DFT results

Formula; Space group; Theory; Formation energy [eV per atom]
In2SiTe; I-42d, no. 122; r²SCAN+rVV10; -0.1
LiTcO4; I-4; r²SCAN+rVV10; -1.7
AlSI; P21/c, no. 14; r²SCAN; -1.0
Au3PSe4; P-3m1, no. 164; r²SCAN; 0.0
CsK2PrSb2O6; P-3m1, no. 164; r²SCAN+rVV10; -2.1
Li3P11; Cm; rev-vdW-DF2; -0.3
Ta2MoOs; Fm-3m, no. 225; r²SCAN; -0.5
Ta2NbRe; Fm-3m, no. 225; r²SCAN; -0.3
Cu2MgSiTe3S; Cm, no. 8; r²SCAN+rVV10; -0.4
K3Ir2H9; P63/mmc, no. 194; r²SCAN; -0.4
Y5Ti3N8; R-3m, no. 166; r²SCAN; -1.8
Ti5Ga4; P63/mcm; r²SCAN; -0.5